Crystal & Space group & System & Theory & Remark & Result \\
\hline
aqueous Si-Br scission on post-halogen-etch Si (Si(SiH₃)₃-Br cluster) with F⁻ as the attacking species & - & associative pathway, 3 additional explicit waters, etchant concentration 1 mol/L & ωB97M-V/C-PCM//B3LYP-D4 & this method missed its lab check; no saddle was found, so a constrained structure stands in for it & Gibbs energy at 25 °C of the second transition state, where the silicon–bromine bond breaks, referenced to infinitely separated reactants -21.7 kJ/mol \\
second transition state in the aqueous cleavage of the Si-O bond of SiH-O at a corner of the cage Si4O6, whose other corners bear H (a cluster model of hydrogen silsesquioxane) by H3PO4 & - & 3 further explicit waters, etchant at 1 mol/L, associative path; at this point: Si-O breaks and 2 H transfers & B3LYP-D4/C-PCM & - & internuclear distance of the scissile Si–O bond to the leaving group 1.898 Å; unsigned wavenumber of the imaginary mode 319 cm-1 \\
pristine RuAl(110) & - & Ru atom (in C14H17Ru; bonded to 8 C, and to 2 Al and Ru of the surface) of reacted Ru(EtCp)2 (split into C14H17Ru (on Al and Ru) and H (on Ru)), coverage = 1.00/nm2 & r2SCAN ΔSCF on r2SCAN+rVV10 geometries & its lab check passed, but had no case like this; its calibration, in a metal, may not carry over; other products may be lower; less sure for a transition metal in a compound & Ru 3d5/2 binding energy (referenced to the Fermi level, calibrated to one measured line) 280.02 eV \\
SiH₃SiH₂ on Mo(110) & - & - & RPBE//rev-vdW-DF2 & the same calculation in rev-vdW-DF2 missed its lab check & E_f (vs. SiH₄(g), H₂(g)) -1.59 eV \\
Ir(111) surface with a 1/4 ML (2×2) oxygen overlayer in fcc hollow sites & - & N atom (bonded to 3 Si, and to Ir of the surface) of intact adsorbed trisilylamine, coverage = 0.98/nm2 & PBEsol ΔSCF on r2SCAN+rVV10 geometries & its lab check passed, but had no case like this; at best metastable, as a reacted form is lower & N 1s binding energy (referenced to the Fermi level, calibrated to one measured line) 398.08 eV \\
breakdown of CHOH already adsorbed on ruthenium (10-11) into CH* and OH* & - & - & r2SCAN+rVV10//rev-vdW-DF2 & the same calculation in rev-vdW-DF2 missed its lab check & transition-state energy relative to the adsorbed reactant 0.26 eV \\
non-crystalline HfO₂ with 6.7 surface OH groups per square nanometer & - & reaction Ru(tmm)(CO)3 → Ru(tmm)(CO)2* + CO (Ru(tmm)(CO)3 = tricarbonyl(trimethylenemethane)ruthenium) at a full inhibitor layer of trimethoxy(propyl)silane (bound by Si(nPr)(OMe)3 + H* → SiC5H13O2* + CH4O; 2.5 per nm²), less one molecule per cell,, A = 1.19 nm², P = 10 Pa & transition-state theory on ωB97M-V//r2SCAN+rVV10 & not checked against measurements; one patch of a glass that a learned potential made; with estimated vibrations & log10 of the forward rate constant from the adsorbed state (s⁻¹) at 250 °C -3.1 \\
elemental silicon & - & substitutional cobalt (Co(Si)) & HSE06 hybrid DFT & - & closest cobalt–silicon distance, charge state +1 2.37 Å; off-center displacement of Co (charge state +1) 0.05 Å; closest cobalt–silicon distance, charge state 0 2.34 Å; off-center displacement of Co (charge state 0) 0.00 Å; closest cobalt–silicon distance, charge state -1 2.31 Å; off-center displacement of Co (charge state -1) 0.01 Å \\
CH₃ adlayer on Al-terminated Al₃Ta(110) & - & 1.4 nm² of surface per periodic cell & rev-vdW-DF2 & not checked against measurements; the surface itself rearranges; at best metastable in rev-vdW-DF2 & mean energy of adsorption per adsorbed species at 10.0 nm⁻² (more negative = stronger binding, zero = unbound) -1.68 eV \\
BF(a) + H(a) → HF(a) + B(a) on W(110) & - & - & optB88-vdW//rev-vdW-DF2 & not checked against measurements & ΔE_rxn (species adsorbed separately) 2.07 eV \\
AlN(10-10), with one NH2 on each top Al and one H on each top N & - & band of the N-H stretch of hydrogen-bonded NH2 bonded to Al (one mode per cell) at the reacting site after the step N-H* + HfCl4 → N-HfCl3* + HCl, 0.9 nm² cell & r2SCAN+rVV10 & the product may have lower forms & mean length of the bonds involved in the stretch 1.023 Å; length of the H···N hydrogen bond 2.13 Å \\
aqueous-phase Si–N bond scission by F⁻/NH₄⁺ in the SiN_x model cluster Si(NH₂)₃-NHSiH₃ & - & microsolvated by 3 additional H2O, c(preassociated etchant) = 1 mol/L, associative path & ωB97M-V/SMD//B3LYP-D4 & this method missed its lab check; the change with temperature is unreliable; probably overstates the barrier, as another protonated group would leave first; ωB97M-V's Si-N barriers are far below those from measured etch rates & ΔG‡ at 80 °C (maximum rise in G from the reactants or any prior on- or off-path minimum) 68.5 kJ/mol; decadic logarithm of the Eyring–Polanyi rate per bond in s⁻¹ at 80 °C with the pre-formed etchant complex at 1 mol dm⁻³ 2.7 \\
CaSi2 & R-3m & interstitial Si & RPBE & the same calculation in r2SCAN missed its lab check on diffusion in compounds & Em in the basal plane 0.13 eV; sum of defect formation energy and basal-plane migration barrier, stoichiometric crystal at 300 °C 2.16 eV \\
Mn_2 cluster supported on a MoS₂ monolayer & - & lowest-energy isomer identified, without surface reaction & rev-vdW-DF2 & the same calculation in r2SCAN+rVV10 missed its lab check; rests on an intact structure that is metastable against reacting with the surface & Eb/n relative to isolated adatoms (positive = attractive) 0.53 eV; adatom detachment energy (one atom, final state an isolated adatom) 1.06 eV; binding energy per atom relative to free atoms (positive = bound) 1.51 eV \\
reaction Me-amd* → CH3CNCH3* + CH3N* on Al-terminated θ-CuAl2(001) & - & Me-amd: N,N'-dimethylacetamidinate & harmonic transition-state theory on r2SCAN+rVV10//rev-vdW-DF2 & the same calculation in rev-vdW-DF2 missed its lab check on barriers & log10 kf(200 °C) in s⁻¹ 8.1; log10 kf(300 °C) in s⁻¹ 8.9; log10 kf(400 °C) in s⁻¹ 9.4; log10 of the backward rate constant in site⁻¹ s⁻¹ at 300 °C and unit coverages 2.0 \\
CrB-type niobium monoboride & - & r2SCAN cell and atomic positions, with b > a > c & LAK + Boltzmann transport with a constant mean free path & the same calculation in r2SCAN missed its lab check & weak-field ordinary Hall coefficient at 295 K with the magnetic field along the a axis -5.40 ×10⁻¹⁰ m³/C; ordinary RH (B ∥ b, B → 0, 295 K) -4.04 ×10⁻¹⁰ m³/C; low-field ordinary Hall coefficient RH at 295 K for B ∥ c -8.52 ×10⁻¹⁰ m³/C; direction-averaged ordinary low-field Hall coefficient RH at 295 K (negative for electrons) -5.98 ×10⁻¹⁰ m³/C \\
layered hexagonal (held flat) GaN with Zn on 16.7% of the cation sites and Nb on 8.33% of the cation sites & - & stress-free, one quasi-random Ga36Zn8Nb4N48 cell & r2SCAN meta-GGA & not checked against measurements & total energy relative to the wurtzite structure 374.7 meV per formula unit \\
a-Si₃N₄ surface bearing 4.3 NH₂ groups and 4.3 NH groups per nm² & - & reaction [C2H4S2]H* + HfCl4 → [C2H4S2]HfCl3* + HCl at a full inhibitor layer of 1,2-ethanedithiol (bound by ethanedithiol + NH2* → C2H5S2* + NH3; 3.4 per nm²), cell footprint 1.16 nm² & r2SCAN+rVV10 & one patch of a glass that a learned potential made; the reference layer relaxed to a lower form; the slab has a lower form & dTS(H–Cl), reacting atoms 1.34 Å; dTS(Hf–S), reacting atoms 2.50 Å; dTS(S–H), reacting atoms 2.10 Å; dTS(Hf–Cl), reacting atoms 3.70 Å \\
vanadium on Se's site in free-standing monolayer 2H-WSe2 & - & - & dielectric-dependent range-separated hybrid r2SCAN & such values missed their lab check & (0/1+) defect level above the top of the valence band 0.58 eV; (0/1+) defect level below the bottom of the conduction band 2.00 eV; (+1/0) charge transition level relative to the vacuum level -5.19 eV; (1-/0) defect level above the top of the valence band 1.90 eV; (1-/0) defect level below the bottom of the conduction band 0.68 eV; (0/-1) charge transition level relative to the vacuum level -3.87 eV \\
pair of neutral Li and Rh atoms in vacuum & - & stationary Li atom bombarded by Rh at the stated lab energy, classical treatment, repulsive wall only, lowest state found & scalar-relativistic r2SCAN & not checked against measurements & nuclear contribution to the stopping cross section at 1583 eV 349 eV Å²; nuclear contribution to the stopping cross section at 4748 eV 563 eV Å²; nuclear contribution to the stopping cross section at 15828 eV 833 eV Å²; nuclear contribution to the stopping cross section at 47484 eV 986 eV Å² \\
In-Zn-O in the amorphous phase (In:Zn at. ratio 1:3) & - & Zn atom (bonded to 4 O; 3.32 Å from the defect) at interstitial H (charge -1; as a hydroxyl; nearest metals Zn at 2.2 Å, In at 2.4 Å, Zn at 2.5 Å, In at 2.6 Å and Zn at 2.6 Å) & HSE06 on r2SCAN geometries & such values missed their lab check; a learned potential made the glass; it may ionize in a larger cell; metals trap two of the electrons, and in HSE06 such forms are almost never as stable as charge +1; includes a lasting rearrangement of the glass & ⁶⁷Zn C_Q -8.1 MHz \\
unimolecular gas-phase decomposition of ZrCl₄(AsH₃) to ZrCl₄ + AsH₃ & - & - & r2SCAN-D4//ωB97X-D3(BJ) & not checked against measurements & dissociation energy at 0 K 0.25 eV \\
IGZO & #160 & sulfur-on-oxygen substitution (S(O)), ordered cell, site: O, coordination: 1 Ga + 3 Zn, charge: 0, defect conc.: 1E+20 cm-3, directional avg. & PBEsol (partly with r2SCAN force constants) + T-matrix and Boltzmann transport & the same calculation in r2SCAN missed its lab check; the real, disordered material conducts heat much less well & 300 K lattice thermal conductivity with phonon MFPs boundary-limited to 20 nm 4.93 W m-1 K-1; 300 K lattice thermal conductivity with phonon MFPs boundary-limited to 100 nm 8.37 W m-1 K-1; 300 K lattice thermal conductivity with phonon MFPs boundary-limited to 1000 nm 14.2 W m-1 K-1 \\
OH adsorbed on freestanding graphene & - & 0.77 intact molecules per nm² & r2SCAN+rVV10 & - & energy cost of deforming the surface to its adsorbed geometry 1.16 eV; distortion energy of the adsorbate, E_dist,ads 0.00 eV; interaction energy of adsorbate and substrate frozen in their adsorbed geometries -1.74 eV; nonlocal dispersion contribution to the adsorption energy -0.09 eV; zero-point vibrational energy difference upon adsorption 0.16 eV; highest adsorbate harmonic frequency 3742 cm-1 \\
gas-phase dissociative electron attachment e⁻ + EtPO3H2 → CH3CH2P(O)OH⁻ + OH & - & parent molecule: ethylphosphonic acid & ωB97M-V//ωB97X-D3(BJ) & not checked against measurements & reaction threshold energy from thermochemistry at 0 K 3.24 eV \\
conversion of surface-bound cyclo[CCHCH₂CHCHCHCH₂CH] to cyclo[CCCH₂CHCHCHCH₂CH] by O adatoms, with OH* as co-product, on Rh(111) & - & - & r2SCAN+rVV10//rev-vdW-DF2 & the same calculation in rev-vdW-DF2 missed its lab check; the slab's lower magnetic state isn't used & transition-state energy relative to the separately adsorbed reactants 1.43 eV \\
Ba(H₂O)₉²⁺ (aq) & - & capped square antiprismatic, singlet & B3LYP-D4/C-PCM with no outer waters & - & r(O–H) for the most positive H 0.970 Å; ZPE 541.3 kJ/mol; ν_sym(Ba–ligand) in the harmonic approximation 204 cm-1; CN_Ba 9 \\
amorphous mixed oxide of indium, gallium and zinc in the atomic proportions 1:2:1 & - & O atom (neighbours Ga at 1.82 Å (which has 3 O), Zn at 1.89 Å (5 O), Zn at 1.93 Å (4 O); 2.41 Å from the defect) at an O vacancy (charge +1; the missing O was bonded to 1 In, 2 Ga and 1 Zn; nearest metals Ga at 1.8 Å, In at 1.9 Å, Ga at 2.1 Å, Zn at 2.5 Å and Zn at 3.5 Å) & r2SCAN meta-GGA & not checked against measurements; a learned potential made the glass; this form is never the stable one in HSE06 & isotropic hyperfine interaction constant of the ¹⁷O nucleus -34.3 MHz; smallest-magnitude principal value of the ¹⁷O hyperfine tensor -23.3 MHz; principal ¹⁷O hyperfine coupling constant of intermediate magnitude -23.7 MHz; principal ¹⁷O hyperfine coupling constant of largest magnitude -55.9 MHz \\
thermal ALD of NbSi2 on Si-terminated NbSi2(10-12) from NbCp(CO)4, then SiH3CH3 & - & doses: 10 Pa for 2 s then 100 Pa for 10 s, with 5 s purges & a mean-field microkinetic model on rev-vdW-DF2 (worse than guessing on published processes) & this model missed its lab check; the model has no sink for the precursor's carbon, so any that stays limits growth; saturation is unsure, as dense layers rebuild the surface; no growth of NbSi2, with solid SiC favoured; that may be false, as this functional puts deposition too far uphill & net Nb loading per cycle at T = 400 °C 0.00 atoms/nm²; net Si loading per cycle at T = 400 °C 0.00 atoms/nm² \\
gas-phase reaction ZrMe → Zr + Me & - & - & ωB97M-V//PBE0-D3(BJ) & not checked against measurements; a ground state's spin is unsure; spin-orbit coupling is treated only roughly & bond dissociation energy at 298 K (as an enthalpy) 249.6 kJ/mol; Gibbs energy change on reaction at 298 K and 1 bar 218 kJ/mol; Gibbs energy change on reaction at 500 K and 1 bar 196 kJ/mol; Gibbs energy change on reaction at 700 K and 1 bar 174 kJ/mol \\
aqueous complexation of [Cu(H₂O)₆]²⁺ by C₂H₇NO yielding [Cu(C₂H₇NO)(H₂O)₄]²⁺ + 2 H₂O & - & ligand, in any protonation state: ethanolamine & ωB97M-V/SMD//B3LYP-D4 with 12 explicit outer waters & this method missed its lab check; the method's mean absolute error on like measurements is 1.8 log units & log₁₀ K_bind (25 °C) 7.7; ΔrG⦵(25 °C) -44.0 kJ/mol \\
tetragonal (P42/nmc) ZrO₂:Sr with Sr at a cation-site fraction of 3.12% and compensating V_O at an O-site fraction of 1.56% & - & in-plane lattice fixed to the polar phase's (111) plane at 0% biaxial strain, most stable orientation of this phase, one Zr₃₁SrO₆₃ special quasirandom structure & r2SCAN+rVV10 & this method missed its lab check & mean static dielectric constant at fixed strain 49.5; out-of-plane static permittivity at fixed strain, fourfold axis about 55° from the film normal 50.2; smallest eigenvalue of the static εr tensor at zero strain change 22.0; intermediate principal low-frequency dielectric constant at constant strain, ionic plus electronic 58.9; highest principal component of the static clamped-strain permittivity 67.5 \\